First-principles data

According to rev-vdW-DF2, an ordered monolayer of the carboxylic acid C13H26O2 (R-COOH → RCOO* + H*, R = dodecyl, H* on a surface anion) on bare (0001) surface of α-Al₂O₃ (coverage 5.11 molecules nm⁻², 1 per surface cell) has a number of gauche defects in the tails of 0 per cell, an average number of bonds to the surface of 1 per molecule and a distance from the adsorbed molecule's O to the surface Al it is bonded to of 1.79 Å. According to rev-vdW-DF2, an ordered monolayer of the alcohol C8H18O (R-OH → RO* + ½ H2, R = octyl) on clean Cu(111) single-crystal surface (coverage 4.55 molecules nm⁻², 1 per surface cell) has a number of gauche defects in the tails of 0 per cell, an average number of bonds to the surface of 3 per molecule and an average adsorbate–substrate bond length d(O–Cu) of 2.04 Å. At the rev-vdW-DF2 level, an ordered monolayer of the amine C12H27N (R-NH2 → RNH2*, R = dodecyl) on clean Mo(110) single-crystal surface (coverage 3.58 molecules nm⁻², 1 per surface cell) shows a number of gauche defects in the tails of 0 per cell, an average number of bonds to the surface of 1 per molecule and a distance from the adsorbed molecule's N to the surface Mo it is bonded to of 2.31 Å. According to rev-vdW-DF2, an ordered monolayer of the phosphonic acid C10H6F17O3P (R-PO(OH)2 → RPO3* + H2, R = 1H,1H,2H,2H-perfluorodecyl) on bare Ru(0001) (2.27 molecules per nm², 1 per cell) has a number of gauche defects in the tails of 0 per cell, an average number of bonds to the surface of 3 per molecule and an average adsorbate–substrate bond length d(O–Ru) of 2.07 Å.